Computed values

Calculations on rhombohedral W₄Ti₃ (R3̄m) with WC (remark: doubtful: it includes the strain energy of another functional's geometry) yield a formation energy of -0.04 eV per atom.
With DFT (r2SCAN), we obtain for monoclinic In₂Au₃PdNi₃ (Cm) a formation energy of -0.11 eV per atom.
Calculations on neutral F in an interstitial position in monoclinic InRbP (C2/m) (cell size N_atoms = 36) with DFT (r2SCAN) yield a computed largest spacing between adjacent energy levels near the Fermi level of 0.931 eV and a computed E_LUMO − E_HOMO of 0.000 eV.
With r²SCAN+SOC, we obtain for a neutral Se vacancy (next to 3 Hf) in a sheet of TaHf₂Se₆ (cell size N_atoms = 27) (remark: doubtful) an E_vac − EF of 4.97 eV.
Calculations on orthorhombic Pt₃RhLa₂Si₄ (C222) with DFT (r2SCAN) yield a density of states N(E) averaged over approximately EF ± 0.4 eV of 0.493 states/eV per atom.
With AM05, we obtain for N incorporated on the C sublattice in hexagonal AuNb₄SiC₂ (P6̄m2) (1 of 8 replaced) a density of states N(E) averaged over approximately EF ± 0.4 eV of 0.493 states/eV per atom.
Calculations on a neutral Se vacancy (site 1 of 2) in Zn8S4Se3Te (Pmm2) (32-atom cell, from the pure elements) with hybrid DFT (HSE06) yield an E_f of 3.64 eV.
With rVV10, we obtain for Sn incorporated on the Ga sublattice (site 1 of 2) in rhombohedral PbGa₂Br₆ (R3) (1 of 8 replaced) a cell spin magnetic moment of 1 μB and a maximum site-projected spin moment of 0.205 μB.
Calculations on a neutral Rb interstitial in trigonal RbGeO₆I (P312) (27-atom supercell, elemental reference states) with DFT (PBEsol) yield an E_f of -1.07 eV.
With r²SCAN+SOC, we obtain for the (10-10) surface of Hf2Zr7 (P-62m) (14.9 Å film) (remark: doubtful: it includes the strain energy of another functional's geometry) a specific surface energy of 1.83 J/m2.
Calculations on the (010) surface of orthorhombic ordered Ga₀.₆Al₀.₄P₀.₈Sb₀.₂ (Imm2) (slab thickness = 7.9 Å) with BLYP (remark: doubtful: it includes the strain energy of another functional's geometry) yield a specific surface energy of 0.56 J/m2.
Calculations on the (110) surface of FeCo5Ga4 (P4/mmm) (8.0 Å film) with hybrid DFT (HSE06) yield a density of states N(E) averaged over approximately EF ± 0.2 eV of 0.211 states/eV per atom, a spin polarization near EF of 14.33 % and a maximum site-projected spin moment of 3.363 μB.